* C7Cl5N (Pc): HSE06+D3 (remark: doubtful) CBM effective mass 3.20 m0
* Pb5HgS6 (C2/m), +1.6% biaxial strain in the (001) plane: r2SCAN CBM effective mass 0.22 m0
* SnGe4Te5 (Cm), +2% uniaxial strain along [100], other dimensions held: mBJ CBM effective mass 0.11 m0
* rhombohedral MnK$_{2}$GeF$_{6}$ (R-3): PBEsol (remark: doubtful: two programs disagree under PBEsol) CBM effective mass 1.81 m0